First-principles data

r2SCAN+rVV10 predicts that triclinic Cu(SCN)2 (P-1, #2) has a spin-phonon shift at Γ of 19 cm⁻¹ and a lowest optical vibration at Γ in either order of 58 cm⁻¹.
r2SCAN+rVV10 gives orthorhombic CuMn2P2N5 (Cmc21, #36) a spin-phonon shift at Γ of 31 cm⁻¹ and a lowest optical vibration at Γ in either order of 78 cm⁻¹.